Calculated properties

We ran DFT (r2SCAN) on an In atom (bonded to 5 O; 2.62 Å from the defect) at interstitial H (charge +1; as a hydroxyl; nearest metals In at 2.6 Å, In at 2.6 Å, In at 3.0 Å, In at 3.1 Å and In at 3.2 Å) in amorphous In-Ga-Zn oxide (In:Ga:Zn = 10:1:1) (remark: such values missed their lab check, which had only other elements; a learned potential made the glass; includes a lasting rearrangement of the glass) and found that its QCC C_Q for In-115 is 204 MHz and its η (EFG) is 0.68.

When an In atom (bonded to 5 O; to 4 O without the defect; 3.80 Å from the defect) at an O vacancy holding two H (charge +2; as one H on metal and a hydroxyl; the missing O was bonded to 3 In; nearest metals In at 1.9 Å, In at 2.1 Å, In at 2.3 Å, In at 3.1 Å and Ga at 3.3 Å) in In-Ga-Zn oxide (amorphous, 2:1:1 metal atomic ratio) is calculated with DFT (r2SCAN) (remark: such values missed their lab check, which had only other elements; a learned potential made the glass), the QCC C_Q for In-115 is 131 MHz and the η (EFG) is 0.67.